Simulation summary

crystal, space group, functional, result, measured
orthorhombic Na3CuTe2, "Pnma, no. 62", hybrid DFT (HSE06), theoretical least direct gap 1.66 eV, -
tetragonal ordered Hg0.4Cd0.4Zn0.2Se, "I-4m2, no. 119", HSEsol, theoretical least direct gap 0.70 eV; theoretical band gap with spin-orbit coupling 0.58 eV; density 6.69 g/cm³; energy above competing phases 11 meV/atom, -
ferroelectric LiTaO3, "R3c, no. 161", hybrid DFT (HSE06), theoretical least direct gap 5.49 eV, smallest direct gap 4.9 eV (298 K)
orthorhombic BaZn2O3, "Immm, no. 71", hybrid DFT (HSE06), theoretical least direct gap 3.68 eV; density 6.57 g/cm³; energy above competing phases 44 meV/atom, -
rhombohedral Ag3Mg2SbO6, "R-3c, no. 167", hybrid DFT (HSE06), theoretical least direct gap 2.36 eV, -
rhombohedral CaHf(BO3)2, "R-3, no. 148", hybrid DFT (HSE06), theoretical least direct gap 6.99 eV; theoretical band gap with spin-orbit coupling 6.97 eV, -
monoclinic Al2Ge2O7, "C2/c, no. 15", r²SCAN0, theoretical least direct gap 7.04 eV; density 4.17 g/cm³; energy above competing phases 29 meV/atom, -
tetragonal Li2PbHfF8, "I-4, no. 82", PBE0, theoretical least direct gap 8.13 eV; density 6.07 g/cm³; energy above competing phases 6 meV/atom, -
monoclinic WO3, "P21/c, no. 14", r²SCANh, theoretical least direct gap 3.07 eV; theoretical band gap with spin-orbit coupling 3.02 eV; density 7.28 g/cm³, "WO3 (monoclinic): band gap 2.6 eV (approximate value); WO3 (monoclinic, P21/c): band gap 2.8 eV; WO3 (triclinic, P-1): density 7.16 g/cm³"
monoclinic Li2NiO3, "C2/m, no. 12", DFT (r2SCAN), theoretical least direct gap 1.70 eV, -
tetragonal TlIn3Se4, "I422, no. 97", hybrid DFT (HSE06), theoretical least direct gap 0.62 eV, -
orthorhombic CsSrBr3, "Pnma, no. 62", hybrid DFT (HSE06), theoretical least direct gap 5.80 eV, -
LiGaMo2O8, P-1, hybrid DFT (HSE06), theoretical least direct gap 5.08 eV; theoretical band gap with spin-orbit coupling 5.03 eV, -
Ba2SrTi2O7, I4/mmm, hybrid DFT (HSE06), theoretical least direct gap 3.63 eV; theoretical band gap with spin-orbit coupling 3.48 eV; density 5.74 g/cm³; energy above competing phases 22 meV/atom, -
rhombohedral GaVF6, "R-3, no. 148", hybrid DFT (HSE06), theoretical least direct gap 3.77 eV; theoretical band gap with spin-orbit coupling 3.73 eV, -
rhombohedral CaHgO2, "R-3m, no. 166", hybrid DFT (HSE06), theoretical least direct gap 4.21 eV; theoretical band gap with spin-orbit coupling 3.70 eV, -